Computed values

A neutral Mg-on-La antisite in MgLaRh4 in F-43m (24-atom cell, from the pure elements) was studied in AM05 (remark: doubtful: it includes the strain energy of another functional's geometry), where its E_form equals 1.51 eV.

Within r2SCAN meta-GGA, neutral Pd on the La site (Pd(La)) in La2O6PdZn in R-3, rhombohedral (30-atom supercell, elemental reference states) is found to have an E_form of 10.31 eV.

A neutral missing Li atom (V(Li)) (9-fold site) in Li14N6O3P2 in P-3, trigonal (25-atom supercell, elemental reference states) was studied in DFT (PBEsol), where its E_form equals 2.20 eV.

Within r2SCAN meta-GGA, a neutral missing Pt atom (V(Pt)) in C2PtU2 in I4/mmm, tetragonal (25-atom supercell, elemental reference states) (remark: doubtful) is found to have an E_form of 2.76 eV.

Within SevenNet-l3i5 (machine-learned potential), a neutral missing Pt atom (V(Pt)) in FePt2Ta in P4/mmm, tetragonal (32-atom supercell, elemental reference states) is found to have an E_form of 2.21 eV.

Within r2SCAN meta-GGA, a neutral missing Co atom (V(Co)) in CoMoNbTi in F-43m, cubic (32-atom supercell, elemental reference states) (remark: doubtful) is found to have an E_form of 2.54 eV.

Within HSE06 hybrid DFT, a neutral missing Ti atom (V(Ti)) (next to 2 Cu, 4 Mo and 8 Ti) in Cu2MoTi5 in I4/mmm, tetragonal (32-atom supercell, elemental reference states) (remark: doubtful: it includes the strain energy of another functional's geometry) is found to have an E_form of 1.23 eV.

A neutral Y-on-Mg antisite (next to 10 Mg, 1 Mn and 1 Y) in Mg14YMn in P-6m2 (32-atom cell, from the pure elements) was studied in BEEF-vdW (remark: doubtful: it includes the strain energy of another functional's geometry), where its E_form equals 0.04 eV.

Within PET-MAD-S 1.6+D3(BJ) (machine-learned potential), neutral At on the Ag site (At(Ag)) in AgAtCa2O6 in R3, rhombohedral (40-atom supercell, elemental reference states) is found to have an E_form of 0.15 eV.

A neutral He interstitial (He(i)) in AlSb (aluminium antimonide) in P42/mnm, tetragonal (32-atom supercell, Al-rich conditions) was studied in MACE-MPA-0+D3(BJ) (machine-learned potential), where its E_form equals 0.14 eV.

Within r2SCAN meta-GGA, a neutral Ar interstitial (Ar(i)) in AsIn3Se4Zn in P1, triclinic (36-atom supercell, elemental reference states) is found to have an E_form of 2.41 eV.

A neutral missing Ta atom (V(Ta)) in TaW4 in I4/m, tetragonal (25-atom supercell, Ta-rich conditions) was studied in r2SCAN+SOC (remark: doubtful: it includes the strain energy of another functional's geometry), where its E_form equals 4.92 eV.